First-principles data

SrIrAl6 in P4/mmm by r²SCAN => interband ε2 (0.5 eV) 76, interband ε2 (0.75 eV) 58, interband ε2 (1 eV) 30, interband ε2 (1.25 eV) 18, interband ε2 (1.5 eV) 16, interband ε2 (2 eV) 11
rhombohedral perovskite lanthanum gallium oxide by r²SCAN + spin-orbit coupling => valence spin splitting 0.00 meV, valence spin splitting coefficient α 0.00 eV Å, conduction spin splitting 0.00 meV, conduction spin splitting coefficient α 0.00 eV Å
hexagonal PdZn2In in P63/mmc, No. 194 by r²SCAN => nearest neighbours (Pd–Zn) 2.57 Å, nearest neighbours (Pd–In) 2.60 Å
trigonal LiIrAg2H6 in P-3m1, No. 164 by HSE => computed least direct gap 3.91 eV, computed band gap with spin-orbit coupling 2.47 eV, computed least direct gap with spin-orbit coupling 3.71 eV
rhombohedral Mg3Ni8Sn in R3m, No. 160 by r²SCAN => resistivity times mean free path along worst axis 10.0 ×10⁻¹⁶ Ω m²
Bi2MgAlO6 in P21/c by r²SCAN => electrons per atom (filled shells, Bi 6s) 1.7, band centre from the Fermi level (filled shells, Bi 6s) -8.52 eV, electrons per atom (filled shells, Bi 6p) 1.3, band centre from the Fermi level (filled shells, Bi 6p) -4.22 eV, electrons per atom (filled shells, Al 3p) 0.6, band centre from the Fermi level (filled shells, Al 3p) -4.47 eV
hexagonal tungsten sulfide selenide (WSeS) in P-6m2, No. 187 by r²SCAN+rVV10 => field gradient Vzz (Se) -7.34 ×10²¹ V/m², field gradient's asymmetry (Se) 0.00, field gradient Vzz (S) -5.24 ×10²¹ V/m², field gradient's asymmetry (S) 0.00, quadrupole coupling size (S) 8.79 MHz, highest NQR line (S) 4.40 MHz
monoclinic C6H6Cl2N2OPd in P21/c, No. 14 by r²SCAN+rVV10 => electrons per atom (filled shells, Pd 4d) 8.7, band centre from the valence band top (filled shells, Pd 4d) -1.90 eV, electrons per atom (filled shells, C 2p) 2.7, band centre from the valence band top (filled shells, C 2p) -5.23 eV, electrons per atom (filled shells, O 2p) 4.3, band centre from the valence band top (filled shells, O 2p) -5.39 eV
monoclinic C11H12F2O4 in C2, No. 5 by r²SCAN+rVV10 shifted to the HSE06 gap => refractive index at long wavelengths 1.65, electronic permittivity 2.73, refractive index at 589 nm 1.68, birefringence at long wavelengths 0.068, birefringence at 589 nm 0.073, Abbe number 35
triclinic RbH3As4O12 in P1, No. 1 by r²SCAN => hole mass (at 4° from a) 7.6 m_e, hole mass (at 16° from b) 42 m_e
Hf3RuN in Cmcm by r²SCAN => mean interband ε2 from 800 to 2500 nm 34
monoclinic VRh6Ir2 in C2/m, No. 12 by r²SCAN => absorption of a small sphere in water (400 to 700 nm) 6.6 μm²/μm³, absorption of a small sphere in water (700 to 1350 nm) 1.8 μm²/μm³